Computed values

| Formula | Space group | Case | Functional | Remark | Highest Γ-point phonon frequency [cm-1] |
|---|---|---|---|---|---|
| BSeF | Amm2 | - | PET-MAD-S 1.6+D3(BJ) (machine-learned potential) | without LO-TO splitting | 1334 |
| InCuPtTi | #216 | - | r²SCAN | without LO-TO splitting | 199 |
| ZnLiCsTe2 | #119 | - | r2SCAN+D3(BJ) | without LO-TO splitting | 337 |
| Sn4Ni2Pd | #166 | external pressure of 4 GPa | r²SCAN | without LO-TO splitting | 230 |